Compound & Symmetry & System & Method & Remark & Result \\
\hline
MoO$_{2}$(HCl)(NH)Cl adsorbed on the Mo/N-terminated (001) surface of β-Mo$_{2}$N & - & - & r²SCAN+rVV10//rev-vdW-DF2 & the same calculation in rev-vdW-DF2 missed its lab check; some starts fell apart, so it may be short-lived & formation energy with Mo(s), HCl(g), NH$_{3}$(g), H$_{2}$O(g) and H$_{2}$(g) as reference species -5.32 eV \\
gaseous MnCp(OH) & - & name: (cyclopentadienyl)(hydroxo)manganese & binary-encounter-Bethe (BEB) theory on Hartree-Fock orbitals with an ωB97M-V threshold & not checked against measurements; its ionization threshold is unsure; Hartree-Fock's electronic state may differ from DFT's & total ionization cross section at an incident electron energy of 70 eV 15.4 Å²; total ionization cross section at an incident electron energy of 100 eV 15.3 Å²; total ionization cross section at an incident electron energy of 200 eV 12.6 Å²; total ionization cross section at an incident electron energy of 500 eV 7.66 Å²; total ionization cross section at an incident electron energy of 1000 eV 4.73 Å² \\
CaPdSn$_{2}$ & Cmcm & r2SCAN structure, axes a < c < b & PBEsol + Boltzmann transport with a constant mean free path & the same calculation in r2SCAN missed its lab check & single-band carrier concentration at 295 K from the absolute value of the mean R$_{H}$ 3.68 ×10²² cm⁻³; Hall mobility μ$_{H}$ at 295 K per nanometer of mean free path 0.999 cm²/Vs \\
zinc-blende GaP & - & sodium incorporated on the gallium sublattice & DD-RSH-CAM & this charge state isn't settled & Na–P nearest-neighbour bond length for charge +1 2.70 Å; Na displacement from the ideal lattice site, charge state +1 0.85 Å \\